With r2SCAN with spin–orbit coupling, we obtain for NaLuCl4 in Pbcn a valence-band spin splitting Δv of 0.00 meV, a valence-band linear Rashba/Dresselhaus spin-splitting coefficient of 0.00 eV Å, a conduction-band spin splitting Δc of 0.00 meV and a conduction-band spin-splitting coefficient α of 0.00 eV Å.
Calculations on CaMgIn4S8 in R3m with r2SCAN with spin–orbit coupling yield a valence-band spin splitting Δv of 0.00 meV and a conduction-band spin splitting Δc of 0.00 meV.
With r2SCAN with spin–orbit coupling, we obtain for Sr4SBr6 in P4_2/nmc a valence-band spin splitting Δv of 0.00 meV, a valence-band linear Rashba/Dresselhaus spin-splitting coefficient of 0.00 eV Å, a conduction-band spin splitting Δc of 0.00 meV and a conduction-band spin-splitting coefficient α of 0.00 eV Å.
Calculations on Ba2Zn2As3 in C2/m with r2SCAN with spin–orbit coupling yield a valence-band spin splitting Δv of 0.00 meV, a valence-band linear Rashba/Dresselhaus spin-splitting coefficient of 0.00 eV Å, a conduction-band spin splitting Δc of 0.00 meV and a conduction-band spin-splitting coefficient α of 0.00 eV Å.
With r2SCAN with spin–orbit coupling, we obtain for K2TlYF6 in R3 a valence-band spin splitting Δv of 0.00 meV, a conduction-band spin splitting Δc of 6 meV and a conduction-band spin-splitting coefficient α of 0.14 eV Å.
Calculations on C5H15Cl2NPW in P-1 with r2SCAN with spin–orbit coupling yield a valence-band spin splitting Δv of 0.00 meV, a valence-band linear Rashba/Dresselhaus spin-splitting coefficient of 0.00 eV Å, a conduction-band spin splitting Δc of 0.00 meV and a conduction-band spin-splitting coefficient α of 0.00 eV Å.
With r2SCAN with spin–orbit coupling, we obtain for K2PdO2 in Immm a valence-band spin splitting Δv of 0.00 meV, a valence-band linear Rashba/Dresselhaus spin-splitting coefficient of 0.00 eV Å, a conduction-band spin splitting Δc of 0.00 meV and a conduction-band spin-splitting coefficient α of 0.00 eV Å.
Calculations on Cs2TeO4 in Pnma with r2SCAN with spin–orbit coupling yield a valence-band spin splitting Δv of 0.00 meV, a valence-band linear Rashba/Dresselhaus spin-splitting coefficient of 0.00 eV Å, a conduction-band spin splitting Δc of 0.00 meV and a conduction-band spin-splitting coefficient α of 0.00 eV Å.
Calculations on C9H7N3OS in P-1 with r2SCAN with spin–orbit coupling yield a valence-band spin splitting Δv of 0.00 meV, a valence-band linear Rashba/Dresselhaus spin-splitting coefficient of 0.00 eV Å, a conduction-band spin splitting Δc of 0.00 meV and a conduction-band spin-splitting coefficient α of 0.00 eV Å.
With r2SCAN with spin–orbit coupling, we obtain for Li2SrCeCl8 in P2/m a valence-band spin splitting Δv of 0.00 meV, a valence-band linear Rashba/Dresselhaus spin-splitting coefficient of 0.00 eV Å, a conduction-band spin splitting Δc of 0.00 meV and a conduction-band spin-splitting coefficient α of 0.00 eV Å.
With r2SCAN with spin–orbit coupling, we obtain for KInCl3 in P-3 a valence-band spin splitting Δv of 0.00 meV, a valence-band linear Rashba/Dresselhaus spin-splitting coefficient of 0.00 eV Å, a conduction-band spin splitting Δc of 0.00 meV and a conduction-band spin-splitting coefficient α of 0.00 eV Å.
Calculations on SrLaMgTaO6 in Pc with r2SCAN with spin–orbit coupling yield a valence-band spin splitting Δv of 0.00 meV and a conduction-band spin splitting Δc of 0.00 meV.
Calculations on InGa2Cl7 in Pna2_1 with r2SCAN with spin–orbit coupling yield a valence-band spin splitting Δv of 0.00 meV and a conduction-band spin splitting Δc of 25 meV.
Calculations on LiTl2RhBr6 in P-3m1 with r2SCAN with spin–orbit coupling yield a valence-band spin splitting Δv of 0.00 meV, a valence-band linear Rashba/Dresselhaus spin-splitting coefficient of 0.00 eV Å, a conduction-band spin splitting Δc of 0.00 meV and a conduction-band spin-splitting coefficient α of 0.00 eV Å.
Calculations on C13H15NO3 in Cc with r2SCAN with spin–orbit coupling yield a valence-band spin splitting Δv of 0.00 meV and a conduction-band spin splitting Δc of 0.00 meV.
With r2SCAN with spin–orbit coupling, we obtain for Cs3Ge2BO7 in C2/c a valence-band spin splitting Δv of 0.00 meV, a valence-band linear Rashba/Dresselhaus spin-splitting coefficient of 0.00 eV Å, a conduction-band spin splitting Δc of 0.00 meV and a conduction-band spin-splitting coefficient α of 0.00 eV Å.
Calculations on C23H16S in P-1 with r2SCAN with spin–orbit coupling yield a valence-band spin splitting Δv of 0.00 meV, a valence-band linear Rashba/Dresselhaus spin-splitting coefficient of 0.00 eV Å, a conduction-band spin splitting Δc of 0.00 meV and a conduction-band spin-splitting coefficient α of 0.00 eV Å.
Calculations on K4V2O7 in C2/m with r2SCAN with spin–orbit coupling yield a valence-band spin splitting Δv of 0.00 meV, a valence-band linear Rashba/Dresselhaus spin-splitting coefficient of 0.00 eV Å, a conduction-band spin splitting Δc of 0.00 meV and a conduction-band spin-splitting coefficient α of 0.00 eV Å.
Calculations on Ca4PNSe in Cmcm with r2SCAN with spin–orbit coupling yield a valence-band spin splitting Δv of 0.00 meV, a valence-band linear Rashba/Dresselhaus spin-splitting coefficient of 0.00 eV Å, a conduction-band spin splitting Δc of 0.00 meV and a conduction-band spin-splitting coefficient α of 0.00 eV Å.
With r2SCAN with spin–orbit coupling, we obtain for YBiO2S in P2_1/m a valence-band spin splitting Δv of 0.00 meV, a valence-band linear Rashba/Dresselhaus spin-splitting coefficient of 0.00 eV Å, a conduction-band spin splitting Δc of 0.00 meV and a conduction-band spin-splitting coefficient α of 0.00 eV Å.
With r2SCAN with spin–orbit coupling, we obtain for MoO3 in Cmcm a valence-band spin splitting Δv of 0.00 meV, a valence-band linear Rashba/Dresselhaus spin-splitting coefficient of 0.00 eV Å, a conduction-band spin splitting Δc of 0.00 meV and a conduction-band spin-splitting coefficient α of 0.00 eV Å.
With r2SCAN with spin–orbit coupling, we obtain for NaAg(BF4)2 in R-3 a valence-band spin splitting Δv of 0.00 meV, a valence-band linear Rashba/Dresselhaus spin-splitting coefficient of 0.00 eV Å, a conduction-band spin splitting Δc of 0.00 meV and a conduction-band spin-splitting coefficient α of 0.00 eV Å.
Calculations on Hg2ReO5(OH) in Cm with r2SCAN with spin–orbit coupling yield a valence-band spin splitting Δv of 100 meV, a conduction-band spin splitting Δc of 0.00 meV and a conduction-band spin-splitting coefficient α of 0.06 eV Å.
With r2SCAN with spin–orbit coupling, we obtain for Cs2PuO5 in P4/mmm a valence-band spin splitting Δv of 0.00 meV, a valence-band linear Rashba/Dresselhaus spin-splitting coefficient of 0.00 eV Å, a conduction-band spin splitting Δc of 0.00 meV and a conduction-band spin-splitting coefficient α of 0.00 eV Å.
With r2SCAN with spin–orbit coupling, we obtain for C15H12BF4N3O in P-1 a valence-band spin splitting Δv of 0.00 meV, a valence-band linear Rashba/Dresselhaus spin-splitting coefficient of 0.00 eV Å, a conduction-band spin splitting Δc of 0.00 meV and a conduction-band spin-splitting coefficient α of 0.00 eV Å.
Calculations on Fr2RbYF6 in Fm-3m with r2SCAN with spin–orbit coupling yield a valence-band spin splitting Δv of 0.00 meV, a valence-band linear Rashba/Dresselhaus spin-splitting coefficient of 0.00 eV Å, a conduction-band spin splitting Δc of 0.00 meV and a conduction-band spin-splitting coefficient α of 0.00 eV Å.
Calculations on Na4GaIr3S8 in R-3m with r2SCAN with spin–orbit coupling yield a valence-band spin splitting Δv of 0.00 meV, a valence-band linear Rashba/Dresselhaus spin-splitting coefficient of 0.00 eV Å, a conduction-band spin splitting Δc of 0.00 meV and a conduction-band spin-splitting coefficient α of 0.00 eV Å.
Calculations on Bi2O3 in Fdd2 with r2SCAN with spin–orbit coupling yield a valence-band spin splitting Δv of 0.00 meV, a valence-band linear Rashba/Dresselhaus spin-splitting coefficient of 0.11 eV Å, a conduction-band spin splitting Δc of 380 meV and a conduction-band spin-splitting coefficient α of 1.6 eV Å.
With r2SCAN with spin–orbit coupling, we obtain for C14H18O7 in P2_1 a valence-band spin splitting Δv of 0.00 meV and a conduction-band spin splitting Δc of 0.00 meV.
With r2SCAN with spin–orbit coupling, we obtain for Ba2RuN2 in I4/mmm a valence-band spin splitting Δv of 0.00 meV, a valence-band linear Rashba/Dresselhaus spin-splitting coefficient of 0.00 eV Å, a conduction-band spin splitting Δc of 0.00 meV and a conduction-band spin-splitting coefficient α of 0.00 eV Å.
With r2SCAN with spin–orbit coupling, we obtain for C9H10O2 in P2_1 a valence-band spin splitting Δv of 0.00 meV and a conduction-band spin splitting Δc of 0.00 meV.
With r2SCAN with spin–orbit coupling, we obtain for CaLaAsS in R3m a valence-band spin splitting Δv of 0.00 meV, a conduction-band spin splitting Δc of 0.00 meV and a conduction-band spin-splitting coefficient α of 0.13 eV Å.